Computed values

Formula & Space group & Functional & Median photon energy hν for optical transitions [eV] \\
\hline
RbAuC$_{2}$ & P4/mmm, No. 123 & r²SCAN & 5.254 \\